Pt(111) with 3.7 Cl per nm² on its terrace, etch step *PtCl2 + *Cl → PtCl3(g) (the Pt is an adatom, and takes Cl from the terrace), 1.07 nm² cell
functional: r²SCAN+rVV10
remark: its electronic state is in doubt
r(Pt-Cl) at the TS, bond formed: 2.52 Å
Pt-Cl separation at the saddle point (bond broken in the reaction): 2.81 Å
lower bound on the imaginary frequency of the transition state: 119 cm⁻¹